Computed values

compound	symmetry	system	functional	remark	result	lab value
monoclinic Bi₄CaSrBa₂Ag₄	C2/m	-	DFT-r2SCAN	-	ΔE_f -0.7 eV atom⁻¹	-
Cu2HgGeSe2Te2	C2	-	PET-MAD-S 1.6 (machine-learned potential)	-	Voigt–Reuss–Hill shear modulus 20.84 GPa; Young's modulus (Voigt–Reuss–Hill average) 55.31 GPa; maximum zone-centre vibrational frequency of the computational cell 241.0 1/cm; energy per atom referenced to the Fmm2 atomic arrangement 1.647 meV atom⁻¹; Poisson's ratio from the Hill-averaged bulk and shear moduli 0.327; longitudinal wave speed c_L in a polycrystal 3.534 km s⁻¹	-
Cu6Fe2ZrS8	P-4m2	-	BEEF-vdW	not the ground state	magnetization M 0.4 μB/atom	-
rhombohedral SnMgF₆	R-3	under 10 GPa pressure	evGW0@r2SCAN	-	calculated lowest direct bandgap 10.54 eV	-
tetragonal CoFeRu₄Sc₆	P4/mmm	-	DFT-PBEsol	-	electronic density of states near the Fermi level (within about 0.4 eV) 0.865 states/eV per atom; DOS spin polarization near E_F -21.79 %; maximum atom-resolved spin moment 1.737 Bohr magnetons	-
CoCuAs	F-43m	-	LDA+SOC	-	electronic density of states near the Fermi level (within about 0.2 eV) 0.885 states/eV per atom	-
orthorhombic Zn₄CuRh₃	Cmcm	-	PET-OMat-S (machine-learned potential)	-	ΔE_f -0.4 eV atom⁻¹	-
tetragonal Ca₂SbH	P4/nmm	-	DFT-PBEsol	-	atomic volume 22 Å3/atom	-
Al2CS	I-42d	-	PBEsol+D3	-	lowest q = 0 optical phonon frequency ν_opt (minus sign if imaginary) 183.2 1/cm	-
trigonal Cd₃Au₄Zr₂	P-3m1	-	DFT-HSE06	-	ΔE_f -0.4 eV atom⁻¹	-
monoclinic Pb₄Ge₇C₅	Pm	-	DFT-HSE06	-	electronic density of states near the Fermi level (within about 0.4 eV) 0.198 states/eV per atom	-
orthorhombic Al₅CuMn₂	Amm2	-	AM05	-	magnetization M 0.5 μB/atom	-
Ti3Cu4SiGe	P-6	-	PET-OMAD-S (machine-learned potential)	-	atomic volume 14 Å3/atom	-
V2Rh3	I4/mmm	-	DFT-r2SCAN	-	electronic density of states near the Fermi level (within about 0.2 eV) 1.177 states/eV per atom	-
monoclinic Al₃Pd₄La	C2/m	-2% (0001) biaxial strain	DFT-r2SCAN	-	electronic density of states near the Fermi level (within about 0.2 eV) 0.443 states/eV per atom; strain energy 9.604 meV atom⁻¹; average in-plane normal stress (+ tensile, − compressive) -4.500 GPa	-
monoclinic AlWMo₄	C2/m	-2% (001) biaxial strain	HSEsol+SOC	-	calculated E_g 0.0 eV	-
monoclinic ZrTeSe₄	C2/m	+1.5% (100) biaxial strain	PET-OMat-S+D3(BJ) (machine-learned potential)	-	atomic volume 26 Å3/atom	-
rhombohedral HfIn₂MgO₆	R-3	-0.5% strain applied along the [1-100] axis	DFT-PBEsol	-	CBM effective mass 0.33 mₑ	-
rhombohedral TiScY₂O₆	R-3	-	B1WC	-	magnetization M 0.1 μB/atom	-
PtGeF4	Pmn21	-	DFT (LDA)	doubtful: it includes the strain energy of another functional's geometry	ΔE_f -1.5 eV atom⁻¹	-
RbCl	R3m	-	DFT-PBEsol	-	CBM effective mass 0.42 mₑ	RbCl (phase not stated): electron mass = 1.03 m_e (polaron mass, at 5 K or lower, cyclotron resonance)
orthorhombic Pd₄Au	Immm	-	EAM (force field)	-	Voigt–Reuss–Hill shear modulus 41.96 GPa; Young's modulus (Voigt–Reuss–Hill average) 117.0 GPa; energy difference ΔE with respect to the I4/mmm phase -3.70 meV atom⁻¹; Poisson's ratio from the Hill-averaged bulk and shear moduli 0.394; longitudinal wave speed c_L in a polycrystal 4.192 km s⁻¹; transverse sound velocity v_t of the polycrystalline aggregate 1.754 km s⁻¹	-
trigonal Ga₄Au₄Se₇Te	P3m1	using the In₄Ga₄Se₇Te cell parameters	DFT (LDA)	-	calculated E_g 0.0 eV	-
monoclinic Ni₅Co₂Ru₂	C2/m	-	DFT-r2SCAN	-	electronic density of states near the Fermi level (within about 0.2 eV) 1.023 states/eV per atom; DOS spin polarization near E_F -21.07 %; maximum atom-resolved spin moment 1.801 Bohr magnetons	-
PtAl5	P-3m1	on the lattice of NiAl5	DFT-r2SCAN	-	K_0 152 GPa	-
orthorhombic Ni₂Fe₂Mn₃	Imm2	under 15 GPa pressure	DFT-PBEsol	doubtful	longest Ni–X distance (X = first-shell neighbor) 2.433 Å; volumetric change -6.850 %	-
tetragonal Al₄InSb₂As₃	I-4m2	-	DFT-HSE06	-	calculated lowest direct bandgap 1.364 eV; directional harmonic mean hole mass ⟨1/m_h*⟩⁻¹ 0.203 mₑ; Voigt–Reuss–Hill shear modulus 36.21 GPa; Young's modulus (Voigt–Reuss–Hill average) 91.23 GPa; second-order elastic constant C11 118.5 GPa; second-order elastic constant C12 25.00 GPa	-
Heusler Co₂MnGe	-	+1% (111) biaxial strain	TM	-	magnetization M 1.2 μB/atom	unstrained Co2MnGe (Fm-3m): saturation moment per atom = 1.27 μB (magnetisation measurement)
rhombohedral Ga₃Ni₄Ca	R-3m	-	DFT-PBEsol	-	ΔE_f -0.4 eV atom⁻¹	-
cubic SnHfPb₂O₆	Fm-3m	-	HISS	-	calculated lowest direct bandgap 4.295 eV; directional harmonic mean hole mass ⟨1/m_h*⟩⁻¹ 0.543 mₑ	-
trigonal CdZnAg₂La₂	P-3m1	-	MACE-MPA-0 (machine-learned potential)	-	atomic volume 25 Å3/atom	-
trigonal NiRbO₆I	P312	under 1.5 GPa pressure	DFT-HSE06	-	a 4.921 Å; lattice constant c 6.348 Å; density 4.578 g/cc; mean nearest-neighbour distance 1.967 Å; shortest Rb–neighbor distance in the first coordination shell 2.826 Å; longest Rb–X distance (X = first-shell neighbor) 2.826 Å	-